Computed values

GAM gives the V_Pd^0 defect (site 5 of 5) in Sc3Pd12Sb (P4/mmm) (calculated in a cell of 32 atoms) a density of states within about 0.4 eV of the Fermi energy of 0.419 states/eV per atom. r2SCAN gives Ge substituting for Al in Rh3Al (I4/mmm) (1 in 8) a density of states within about 0.4 eV of the Fermi energy of 0.835 states/eV per atom.